{"formula": "LiSr2InB4O10", "sg": "P2_1/c, No. 14", "xc": "r²SCAN", "r2SCAN gap without the coupling [eV]": 4.72}
{"formula": "intermetallic SrMg2Pt2", "sg": "I4/mmm, No. 139", "xc": "r²SCAN", "nearest neighbours (Pt–Pt) [Å]": 2.65, "nearest neighbours (Mg–Pt) [Å]": 2.69, "nearest neighbours (Sr–Pt) [Å]": 3.30}
{"formula": "Cs2KInCl6", "sg": "Fm-3m", "xc": "r2SCAN+rVV10", "distance to the next valence band [eV]": 0.00}
{"formula": "Zr4SnC2Bi", "sg": "P-6m2, No. 187", "xc": "r²SCAN", "mean interband ε2 from 800 to 2500 nm": 29}
{"formula": "sodium scandium tin oxide Na3Sc3SnO8", "sg": "R-3m, No. 166", "case": "119Sn nuclear gamma resonance (NGR) spectrum", "xc": "r²SCAN", "isomer shift against CaSnO3 or SnO2 (Sn) [mm/s]": 0.21, "quadrupole splitting (Sn) [mm/s]": -0.42, "field gradient Vzz (Sn) [×10²¹ V/m²]": 5.05, "field gradient's asymmetry (Sn)": 0.00}
{"formula": "intermetallic Ti2Pd9Au", "sg": "P4/mmm, No. 123", "xc": "r²SCAN", "field gradient Vzz (Ti) [×10²¹ V/m²]": -0.10, "field gradient's asymmetry (Ti)": 0.00, "quadrupole coupling size (Ti) [MHz]": 0.569, "highest NQR line (Ti) [MHz]": 0.122}
{"formula": "MgRh6SiAs3", "sg": "P-6m2", "xc": "r²SCAN", "elastic constant (C11) [GPa]": 310, "elastic constant (C12) [GPa]": 146, "elastic constant (C13) [GPa]": 156, "elastic constant (C33) [GPa]": 257, "elastic constant (C44) [GPa]": 58.0}
{"formula": "AgCrOF4", "sg": "P-1", "xc": "r2SCAN+U", "bulk modulus [GPa]": 60}
{"formula": "yttrium palladium arsenide Y2Pd6As3", "sg": "P-62m, No. 189", "xc": "r²SCAN", "plasma frequency [eV]": 2.92, "rms Fermi velocity [×10⁵ m/s]": 3.91, "resistivity times mean free path [×10⁻¹⁶ Ω m²]": 24.0, "lowest plasma frequency [eV]": 2.74, "highest plasma frequency [eV]": 3.24, "resistivity times mean free path along best axis [×10⁻¹⁶ Ω m²]": 18.8}
{"formula": "manganese tin sulfide MnSnS3", "sg": "Pnma, No. 62", "xc": "r2SCAN+rVV10", "volume [Å³ per atom]": 20.1}
{"formula": "KVO2(IO3)2·H2O", "sg": "P2_12_12_1, No. 19", "xc": "r²SCAN", "energy above hull [meV/atom]": 0.0, "cohesive energy [eV/atom]": 3.74, "density [g/cm³]": 3.84, "formation energy with spin-orbit coupling [eV/atom]": -1.176}
{"formula": "KSrNb2O6F", "sg": "Immm", "xc": "r²SCAN", "mean Bader charge (K) [e]": 0.89, "mean Bader charge (Sr) [e]": 1.68, "mean Bader charge (Nb) [e]": 2.83, "mean Bader charge (O) [e]": -1.23, "mean Bader charge (F) [e]": -0.86}
{"formula": "barium gallium tantalum oxide BaGaTaO5", "sg": "C2/c, No. 15", "xc": "r²SCAN", "distance to the next valence band [eV]": 0.07}
{"formula": "magnesium ruthenium germanide MgRuGe4", "sg": "I4/mcm, No. 140", "xc": "r²SCAN", "resistivity times mean free path along worst axis [×10⁻¹⁶ Ω m²]": 120}
{"formula": "rubidium copper silver arsenide Rb4CuAgAs2", "sg": "C2/m, No. 12", "xc": "HSE", "calculated least direct gap [eV]": 1.80, "calculated band gap with spin-orbit coupling [eV]": 1.78}
{"formula": "sodium iron fluoride Na6FeF8", "sg": "Immm, No. 71", "xc": "r2SCAN+U", "magnetic moment [μB per atom]": 0.27}
{"formula": "intermetallic Sc5MgPd4", "sg": "P4/mmm, No. 123", "xc": "r²SCAN", "permittivity at 633 nm (ε1)": -6.1, "permittivity at 633 nm (ε2)": 8.3}
{"formula": "intermetallic HfZr2Ni9", "sg": "P4/mmm, No. 123", "xc": "r²SCAN", "unscreened plasma energy of free electrons [eV]": 2.22, "least unscreened plasma energy over polarisations [eV]": 2.15, "lowest plasmon [eV]": 15.27, "sunlight absorbed by an opaque piece [%]": 40, "daylight through a 10 nm film [%]": 9, "width of hyperbolic range [eV]": 0.00}
{"formula": "ordered V3W0.5Mo0.5", "sg": "P4/mmm, No. 123", "xc": "r²SCAN", "log moment slope with log volume": 8.54, "hydrostatic bulk modulus [GPa]": 183}
{"formula": "Ca2Rh4ZnSn3", "sg": "P-4m2", "xc": "r²SCAN", "resistivity times mean free path along worst axis [×10⁻¹⁶ Ω m²]": 24.0}
{"formula": "intermetallic Co5Ni3", "sg": "Cmmm, No. 65", "xc": "r²SCAN", "volume [Å³ per atom]": 10.7}
{"formula": "intermetallic Sr2Pt4AgIn3", "sg": "P-4m2, No. 115", "xc": "r²SCAN", "nearest neighbours (Pt–In) [Å]": 2.66, "nearest neighbours (Pt–Ag) [Å]": 2.78, "nearest neighbours (Sr–Pt) [Å]": 3.26}
{"formula": "Ba8As3PCl4", "sg": "R-3m, No. 166", "xc": "r2SCAN+rVV10 shifted to the HSE06 gap", "refractive index at long wavelengths": 2.36, "electronic permittivity": 5.59, "refractive index at 589 nm": 2.70, "birefringence at long wavelengths": 0.014, "birefringence at 589 nm": 0.028, "onset of direct absorption at 1 per μm [eV]": 1.74}
{"formula": "intermetallic CaLaIn2", "sg": "P4/mmm, No. 123", "xc": "r²SCAN", "formation energy [eV per atom]": -0.60}